Simulation summary

Ti2W3 [C2/m], (100) facet, 6.4-Å-thick slab; PBEsol; density of states within about 0.2 eV of the Fermi level: 1.244 states/eV per atom
L21 VMn2Si, (110) facet, 5.9-Å-thick slab; PBE (remark: doubtful); density of states within about 0.2 eV of the Fermi level: 0.829 states/eV per atom; spin polarisation near the Fermi level: -38.49 %; largest spin moment on one atom: 2.055 μB
Ta6Mo [C2/m], (001) facet, 7.2-Å-thick slab; r²SCAN; density of states within about 0.2 eV of the Fermi level: 0.980 states/eV per atom
ZrSnSe2Te2 [P2/m], nanosheet, 2-layer-thick film; PBE+D3(BJ) (remark: doubtful); density of states within about 0.2 eV of the Fermi level: 0.292 states/eV per atom
iridium oxide (IrO2), film, in (100) orientation,, thickness ≈ 9 Å, S substituted for the outermost O; PBE; density of states within about 0.2 eV of the Fermi level: 0.534 states/eV per atom
SbNbSe4 [P2/m], nanosheet, 2-layer-thick film; rVV10; density of states within about 0.2 eV of the Fermi level: 0.194 states/eV per atom
calcium diantimonide (CaSb2) [P2_1/m], (010) facet, 10.7-Å-thick slab; PBE; density of states within about 0.2 eV of the Fermi level: 0.616 states/eV per atom
NbW [Cmmm], (010) facet, 6.8-Å-thick slab; PBE; density of states within about 0.2 eV of the Fermi level: 1.024 states/eV per atom
LiAu3, film, in (111) orientation,, thickness ≈ 9 Å, Hg substituted for the outermost Au; PBEsol; density of states within about 0.2 eV of the Fermi level: 0.187 states/eV per atom
LiZrTa [P6_3/mmc], (10-10) facet, 16.5-Å-thick slab; optB86b-vdW; density of states within about 0.2 eV of the Fermi level: 0.960 states/eV per atom
B2 AuMg, (110) facet, 18.4-Å-thick slab; PBE+D3(BJ); density of states within about 0.2 eV of the Fermi level: 0.313 states/eV per atom
ZrTiSi2, film, in (100) orientation,, approximately 7 Å thick, indexed in the ordered unit cell, with Ta on the outermost Ti sites; RPBE (remark: doubtful: the average over energy may be far from the value at the Fermi level itself, and can even change the other way); density of states within about 0.2 eV of the Fermi level: 0.621 states/eV per atom